1. Os [P6₃/mmc], Ga diffusing by the vacancy mechanism, on Os's site, paired with a vacancy of Os: RPBE on r2SCAN geometries (remark: the same calculation in r2SCAN missed its lab check on differences between solutes) Q with thermal equilibrium vacancies 5.45 eV, activation energy of diffusion at a fixed vacancy concentration 2.37 eV
2. TiB₂ [P6/mmm], Os diffusing by the vacancy mechanism, on Ti's site, paired with a vacancy of Ti, rich limits set by the pure elements or spontaneous vacancies, ignoring other compounds: optB86b-vdW on r2SCAN geometries (remark: the same calculation in r2SCAN missed its lab check; may not be converged with the cell's size; diffusion in real samples may be far faster) diffusion activation energy at the equilibrium vacancy concentration under Ti-rich conditions 10.20 eV, diffusion activation energy at the equilibrium vacancy concentration under B-rich conditions 6.91 eV